| crystal | functional | valence band step from La$_2$O$_2$S to MoTe$_2$ [eV] | conduction band step from La$_2$O$_2$S to MoTe$_2$ [eV] |
|---|---|---|---|
| La$_2$O$_2$S(0001) covered by hexagonal MoTe$_2$(0001) | r2SCAN+rVV10 with HSE06 band edges | 0.607 | -2.27 |